Calculated properties

When the undissociated screw dislocation in cubic gallium phosphide (GaP) (F-43m, No. 216) (1/2⟨110⟩ dislocation, line along ⟨110⟩, most stable core structure found, dipole array with a core–core distance of 19 Å) is calculated with DFT-r2SCAN (remark: the same calculation in HSE06 missed its lab check), the highest filled level above the bulk valence band (with a bulk gap of 1.85 eV) is 0.13 eV.
When an O atom (neighbours Zn at 1.92 Å (which has 4 O), In at 2.08 Å (5 O), Zn at 2.14 Å (4 O), In at 2.20 Å (6 O)) in amorphous In-Zn-O with In:Zn = 1:2 (pristine, quenched model 2, 1 eV broadening, energies calibrated against the measured ZnO peak) is calculated with LAK with a full core hole on r2SCAN geometries (remark: not checked against measurements; a learned potential made the glass), the peak cross-section of the O K-edge absorption (1st of 4 peaks) is 1.00 Mb, the peak cross-section of the O K-edge absorption (2nd of 4 peaks) is 0.77 Mb, the peak cross-section of the O K-edge absorption (3rd of 4 peaks) is 0.70 Mb and the peak cross-section of the O K-edge absorption (4th of 4 peaks) is 0.55 Mb.
We ran DFT-r2SCAN on V_Si near the SiO2/4H-SiC(1-100) interface (at a depth of 2.8 Å in the 4H-SiC from interface 1, site bound to 4 C) (remark: one site in one model; one charge is only metastable; the same calculation in HSE06 missed its lab check) and found that its transition level above valence band of 4H-SiC (-3/-4) is 3.13 eV.
When CCHCHCCHC* dissociation into CCHCHC* and CHC* on Rh(111) with 4.0 preadsorbed CO per nm² (cell cross-section 1.01 nm^2) is calculated with harmonic transition-state theory on RPBE//rev-vdW-DF2, the log10 of the forward rate constant in s⁻¹ (200 °C) is -0.9, the log10 of the forward rate constant in s⁻¹ (300 °C) is 1.7, the log10 of the forward rate constant in s⁻¹ (400 °C) is 3.5 and the log10 of the backward rate constant in s⁻¹ (300 °C, per site at unit coverages) is 3.1.
When interstitial O in non-crystalline In-Zn oxide of metal ratio In:Zn = 5:1 (site that relaxes to a peroxide ion in charge state 0, with one O bonded to In at 2.26 and 2.33 Å and the second O to Zn at 2.06 Å and In at 2.29 and 2.36 Å, EF = E_CBM, μ referenced to ½O2) is calculated with DFT-HSE06 (remark: a learned potential made the glass; not checked against measurements, and a related check on crystals missed; one site in one model; includes a lasting rearrangement of the glass), the formation energy (charge -2) is -0.62 eV.
When an O atom (bonded to 3 Ga; 3.87 Å from the defect) at an O vacancy with one H 2.2 Å away (charge -1; as H on metal; the missing O was bonded to 3 Ga; the metals nearest to the vacant site are Ga at 1.5 Å, Ga at 1.6 Å, Ga at 2.2 Å, In at 3.2 Å and Ga at 3.4 Å) in amorphous In-Ga oxide (In:Ga = 1:5) is calculated with DFT-r2SCAN (remark: not checked against measurements; a learned potential made the glass; metals trap two of the electrons, and in HSE06 such forms are almost never as stable as charge +1; without the cell's charged background, about 0.2 eV higher per unit of positive charge; with the core hole its sign may differ), the initial-state O 1s binding-energy shift (relative to its element's mean in the defect-free film) is 0.74 eV and the initial-state O 1s binding-energy shift (relative to the same atom without the defect) is 0.01 eV.
We ran DFT-PBEsol on interstitial B in a stack of amorphous Al2O3 between Ru(0001) electrodes (1.5 Å from the electrode's outer plane at interface 1, 10.5×10¹³ per cm²) (remark: one site in one model; only its sign was checked against measurements) and found that its shift of the electron barrier (positive if the effective work function rises) is 0.02 eV.
When the reaction SiH2Cl2* → SiHCl2* + H* on Co/Si-terminated CoSi(100) precovered with 2.6 acac per nm² (1.56 nm² cell, acac: acetylacetonate) is calculated with RPBE//rev-vdW-DF2, the reverse activation barrier from the separately adsorbed products is 1.44 eV.
When the reaction O-AlMeCl* + H2O2 → O-AlCl(OMe)* + H2O (oxidant's insertion; following O-H* + AlMe2Cl → O-AlMeCl* + CH4; the grafted Al is bonded to one O and one OH of the surface) on α-cristobalite SiO2(101) with 4.9 single silanols per nm² (1.63 nm² cell) is calculated with transition-state theory on HSE06-D3(BJ)//r2SCAN+rVV10 (remark: not checked against measurements; a higher saddle may lie on the way), the log10 of the rate constant of crossing the barrier in s⁻¹ (from the adsorbed state, 300 °C) is -1.2 and the log10 of the rate constant of crossing the barrier in s⁻¹ (from the adsorbed state, 400 °C) is 0.9.
We ran DFT-r2SCAN on an O atom (bonded to 3 Ga; 2.65 Å from the defect) at an O vacancy with one H 3.0 Å away (charge -1; as H on metal; the missing O was bonded to 3 Ga; the metals nearest to the vacant site are Ga at 1.0 Å, Ga at 1.8 Å, Ga at 2.5 Å, Ga at 3.0 Å and Ga at 3.2 Å) in amorphous Ga2O3 (remark: such values missed their lab check; a learned potential made the glass; metals trap two of the electrons; includes a lasting rearrangement of the glass) and found that its quadrupole coupling C_Q of ¹⁷O is 3.60 MHz and its field-gradient asymmetry η is 0.27.
We ran PBE0-D3(BJ)//ωB97X-D3(BJ) on the reactant complex of the gas-phase ligand exchange PtH(CH3)(cod) + AlH3 → PtH2(cod) + AlH2(CH3) (singlet; cod: 1,5-cyclooctadiene) (remark: not checked against measurements) and found that its enthalpy at 298 K relative to the separated reactants is -117.3 kJ/mol.
When a pair made of Ga-site Mg and Ga-site Mg in alpha-gallium nitride (charge -1, spin 1/2, about Cs symmetry, nucleus: Mg with 4 N at 2.00 to 2.14 Å, part of the defect, 2.14 Å from the atom with the most spin) is calculated with PBEsol on HSE06 geometries (remark: the isotropic part lacks core polarization), the isotropic ²⁵Mg hyperfine coupling a is 2.81 MHz and the axial ²⁵Mg hyperfine coupling b (A∥ = a + 2b) is -0.82 MHz.
When Hf-site Nb in monoclinic hafnium oxide (P2_1/c, No. 14) (charge 0, spin 1/2, about C1 symmetry, nucleus: Hf with 7 O at 2.03 to 2.26 Å, 3.28 Å from the atom with the most spin) is calculated with PBEsol on HSE06 geometries, the net spin on the atom (in its Voronoi cell) is 0.001 electrons.
We ran optB88-vdW//rev-vdW-DF2 on the elementary step *CH3Br → *CH3 + *Br on the Si/Ti-terminated (131) facet of TiSi2 (C54 structure, a < b < c) (remark: the same calculation in rev-vdW-DF2 missed its lab check) and found that its activation barrier from the adsorbed reactant is 0.48 eV and its energy of the transition state relative to the gas-phase reactant is -0.56 eV.
When cleavage fracture on (210) planes in cubic nickel monoaluminide (NiAl) (Pm-3m, No. 221) (split across an interplanar gap of 0.64 Å, exposing nickel on one face and aluminum on the opposite face) is calculated with DFT-r2SCAN (remark: not checked against measurements; r2SCAN probably overstates the clean faces' magnetism), the relaxed work of separation (both faces together, in the 1×1 cell) is 4.49 J/m², the rigid work of separation (both faces together, unrelaxed) is 4.71 J/m², the peak traction (in rigid separation) is 28.2 GPa, the opening at the peak traction is 0.6 Å and the rigid work of separation per broken bond is 0.38 eV.
We ran ωB97M-V//ωB97X-D3(BJ) on the reactant complex of the gas-phase ligand exchange SnH3Cl + AlH3 → SnH4 + AlH2Cl (singlet) (remark: not checked against measurements) and found that its enthalpy at 298 K relative to the separated reactants is -49.7 kJ/mol.
We ran HSE06 on r2SCAN geometries on an In atom (bonded to 5 O; 3.31 Å from the defect) at interstitial H (charge -1; as H on metal; nearest metals In at 1.9 Å, In at 2.0 Å, In at 2.9 Å, In at 3.3 Å and In at 3.4 Å) in glassy In2O3 (remark: such values missed their lab check, which had only other elements; a learned potential made the glass; the structure isn't a minimum in HSE06; usually not the lowest form at this charge) and found that its quadrupole coupling C_Q of ¹¹⁵In is -173 MHz.
When an In atom (bonded to 5 O; to 6 O without the defect; 2.39 Å from the defect) at an O vacancy (charge 0; the missing O was bonded to 4 In; nearest metals In at 1.4 Å, In at 2.0 Å, In at 2.4 Å, In at 2.5 Å and Zn at 3.3 Å) in amorphous In-Zn-O with In:Zn = 1:1 is calculated with DFT-r2SCAN (remark: such values missed their lab check, which had only other elements; a learned potential made the glass), the quadrupole coupling C_Q of ¹¹⁵In is -237 MHz and the field-gradient asymmetry η is 0.49.
When an O atom (bonded to 1 In and 3 Zn at 1.91 to 2.23 Å) in amorphous In-Zn oxide (In:Zn = 1:5) (defect-free, quenched sample 4) is calculated with LAK on r2SCAN geometries (remark: such values missed their lab check; a learned potential made the glass), the quadrupole coupling C_Q of ¹⁷O is 2.36 MHz.
When the reaction Ge-Se + HF → Ge-F + H-Se of one molecule with one Ge-Se bond in amorphous GeSe (at one 2.4 Å bond picked as typical, with the attacked Ge bonded to 4 Se, and the leaving Se to 2 Ge at an angle of 98° to the bond) is calculated with r2SCAN+rVV10 (remark: a learned potential made the glass), the zero-point correction to the energy of the molecule beside the bond before it reacts (relative to the free gas and the empty glass) is 0.04 eV and the zero-point correction to the reaction energy (from the free gas and the empty glass) is 0.00 eV.
When a Sn atom (bonded to 4 N) of intact adsorbed Sn(NMe2)4 on F-terminated Si(100)-(2×1) (one F per dimer atom) (areal coverage of 0.85 per square nanometer) is calculated with r2SCAN+rVV10 (remark: at best metastable, as a reacted form is lower), the shortest bond length Sn-N is 2.00 Å, the longest bond length Sn-N is 2.29 Å and the height above the adsorbate-free surface's top heavy atom is 2.3 Å.
When the surface reaction Ni(CH2CHCH2)2(ads) + O(ads) → Ni(CH2CHCH2)(ads) + CH2CHCH2O(ads) on Ni(111) is calculated with r2SCAN+rVV10//rev-vdW-DF2 (remark: this method puts whole depositions too far uphill), the reaction energy (each species adsorbed separately) is 0.48 eV.
We ran harmonic transition-state theory on rev-vdW-DF2 on SiH3Cl(ads) → SiH3(ads) + Cl(ads) on Si-terminated IrSi(011), axes b < a < c, at an F precoverage of 5.1 nm⁻² (cell cross-section 1.57 nm^2) (remark: this method missed its lab check on clean surfaces' barriers; it may split as it lands) and found that its log10 of the forward rate constant in s⁻¹ (200 °C) is -5.7, its log10 of the forward rate constant in s⁻¹ (300 °C) is -2.6 and its log10 of the forward rate constant in s⁻¹ (400 °C) is -0.4.
We ran DFT-HSE06 on a pair made of a substitutional Ga atom and a substitutional N atom in diamond-cubic germanium (at the measured lattice, charge -1, spin 1/2, about C3v symmetry, nucleus: Ge with 4 Ge at 2.44 to 2.50 Å, 2.5 Å from the atom with the most spin, mean of 6 alike) (remark: the cell is far too small for this state; sensitive to the k-mesh; rough, as it's sensitive to the k-mesh; the isotropic part lacks core polarization) and found that its principal ⁷³Ge hyperfine value (smallest in size) is -12.6 MHz, its principal ⁷³Ge hyperfine value (middle in size) is -13.3 MHz and its principal ⁷³Ge hyperfine value (largest in size) is -15.0 MHz.